## α-quartz SiO2 (space group P3221, trigonal), C_Si-Al_Si, charge -1, C1 symmetry, local vibrational mode: the 2nd highest of 5, in a phonon gap
PBEsol at r²SCAN's lattice results
remark: its lab check passed, but had no case like this
harmonic wavenumber: 954 1/cm

## Si2N2O (space group Cmc21), C on N's site next to interstitial H, charge -1, spin 1/2, about C1 symmetry, nucleus: N with 3 Si at 1.68 to 1.74 Å, 2.27 Å from the atom with the most spin
HSE results
remark: this charge is never the stable one
p-projected spin magnetization within the atom's PAW sphere: 0.018 electrons

## a free-standing (101) film of 4 cation layers cut from polar orthorhombic (Pca21) HfO2, polar axis c, with 1 × (OH⁻ added on the positive face and H⁺ added on the negative face) per 36 Å² cell
r²SCAN+rVV10 results
remark: not checked against measurements
effective coordination number in cation layer 1, counted from the positively polarized surface: 5.3
effective coordination number in cation layer 2, counted from the positively polarized surface: 6.8
effective coordination number in cation layer 3, counted from the positively polarized surface: 6.6
effective coordination number in cation layer 4, counted from the positively polarized surface: 5.1

## In-Ga-O in the amorphous phase (In:Ga at. ratio 1:1), O atom (bonded to 3 In and 1 Ga at 1.87 to 2.61 Å), non-defective cell, melt-quench realization 3
LAK on r²SCAN geometries results
remark: such values missed their lab check; a learned potential made the glass
nuclear quadrupole coupling constant C_Q of ¹⁷O: 3.36 MHz